Computed values

Task: estimate the transition-state theory on HSE06-D3(BJ)//r²SCAN+rVV10 (no better than guessing on published processes) result for the initial uptake of tricarbonyl(trimethylenemethane)ruthenium with no inhibitor on Si(100)-2×1 with mixed OH/H dimers (one OH and one H each, OH all on the same side of the row) vs a-SiO2 (4.1 OH nm⁻²) (gas-phase precursor at a pressure of 10 Pa) (remark: r2SCAN+rVV10 missed its lab check on sticking probabilities; first steps on ideal surfaces, not a film's selectivity; one patch of a glass that a learned potential made; the limits are for a further step that takes 1 s or no time; the reference surface relaxed to a lower form; the slab has a lower form; this approach missed its lab check on selectivity).
Answer: lower limit of log10 of the uptake rate on hydroxylated Si over that on SiO2 (150 °C) -5.5, lower limit of log10 of the uptake rate on hydroxylated Si over that on SiO2 (250 °C) -6.9, lower limit of log10 of the uptake rate on hydroxylated Si over that on SiO2 (350 °C) -7.3, upper limit of log10 of the uptake rate on hydroxylated Si over that on SiO2 (150 °C) -4.3, upper limit of log10 of the uptake rate on hydroxylated Si over that on SiO2 (250 °C) -1.3 and upper limit of log10 of the uptake rate on hydroxylated Si over that on SiO2 (350 °C) 1.0